crystal; space group; method; real part ε_1 of the complex permittivity for 633 nm light; ε″(633 nm)
monoclinic Se2Te5Y5; C2/m; r2SCAN+rVV10; 8.4; 1.2
rhombohedral FLa2N; R-3m; r²SCAN; -7.0; 5.2
YPd4Ge; Pmma; r²SCAN; -3.0; 23
rhombohedral C3Hf4; R-3m; r²SCAN; 6.3; 15
cubic AlCu4Mg; F-43m; r²SCAN; -13; 26
hexagonal Al3CuNiRhZr3; P-6; r²SCAN; -0.56; 26
Co8Au; I4/mmm; r²SCAN; -12; 22
tetragonal InIrLa2; P4/mmm; r²SCAN; -4.9; 15
hexagonal GaNbPt; P6_3/mmc; r²SCAN; -0.84; 18
MoZn7; Fm-3m; r²SCAN; 11; 16
MgZn2-type Re2Sc; -; r²SCAN; -3.5; 33
Sc5GaAl4; P4/mmm; r²SCAN; -1.1; 31
orthorhombic CoGe2Y; Immm; r²SCAN; 8.0; 16
tetragonal RhSb2Y; P4/nmm; r²SCAN; -7.4; 12
hexagonal CdDyGa; P-62m; r²SCAN; 5.0; 25
tetragonal IrLaZr; P4/nmm; r²SCAN; 0.15; 15